Within r2SCAN+rVV10, a ferroelectric Pca2_1 Hf₀.₅Zr₀.₅O₂(111) film sandwiched between Ru(0001) electrodes under short-circuit conditions (6 cation planes thick, ordered alloy, hcp Ru strained to fit the film, abrupt single-domain model, polarization counted from cubic fluorite, with Nb in place of the metal of the electrode's first plane at its top interface, polarized toward the top interface, at the interface that the polarization points toward) (remark: not checked against measurements; the film became distorted at an interface) is found to have an areal density of contacts from the film's O to the electrode's Nb of 17.7 per nm², a shortest length of contacts from the film's O to the electrode's Nb of 2.13 Å, a mean length of contacts from the film's O to the electrode's Nb of 2.28 Å, an areal density of contacts from the film's Zr to the electrode's Nb of 19.9 per nm², a shortest length of contacts from the film's Zr to the electrode's Nb of 2.94 Å and a mean length of contacts from the film's Zr to the electrode's Nb of 3.40 Å.
a ferroelectric Pca2_1 Hf₀.₅Zr₀.₅O₂(001) film sandwiched between W(110) electrodes under short-circuit conditions (8 cation planes thick, ordered alloy, bcc W strained to fit the film, abrupt single-domain model, polarization counted from cubic fluorite, with Nb in place of the metal of the electrode's first plane at its top interface, polarized toward the top interface, at the interface that the polarization points toward) was studied in r2SCAN+rVV10 (remark: not checked against measurements; the film reconstructed here), where its areal density of contacts from the film's O to the electrode's Nb equals 13.9 per nm², its shortest length of contacts from the film's O to the electrode's Nb equals 2.08 Å, its mean length of contacts from the film's O to the electrode's Nb equals 2.21 Å, its areal density of contacts from the film's Zr to the electrode's Nb equals 13.9 per nm², its shortest length of contacts from the film's Zr to the electrode's Nb equals 2.90 Å and its mean length of contacts from the film's Zr to the electrode's Nb equals 3.28 Å.